First-principles data

## NaCl-type indium(III) phosphide, arsenic substitutional on phosphorus, on 1 of 27 sublattice sites
PBEsol results
remark: doubtful
DOS within ~0.4 eV of EF: 0.407 states/eV per atom

## Ba-Pt-Au compound Ba2Pt5Au5 (#47)
LDA results
DOS within ~0.4 eV of EF: 0.468 states/eV per atom

## Y-Ga-Bi compound Y6GaBi2 (#189), neutral interstitial gallium, supercell size: 27 atoms
LDA results
DOS within ~0.4 eV of EF: 1.093 states/eV per atom

## TaCuGa2 (P4/mmm), Hg substituting for Ga, 1 in 16
HSE06 results
DOS within ~0.4 eV of EF: 0.181 states/eV per atom

## La-Rh-In compound La3Rh2In3 (#157)
r²SCAN results
DOS within ~0.4 eV of EF: 0.712 states/eV per atom

## PtRh2S4 (I41/amd)
r2SCAN+SOC results
DOS within ~0.4 eV of EF: 0.509 states/eV per atom

## Ti2InN (P63/mmc), Ta substituting for Ti, 1 in 16
r²SCAN results
DOS within ~0.4 eV of EF: 0.497 states/eV per atom

## Ca-Ag-In-Ga compound Ca4Ag2InGa (#166), mercury substitutional on gallium, on 1 of 4 sublattice sites
optPBE-vdW results
DOS within ~0.4 eV of EF: 0.657 states/eV per atom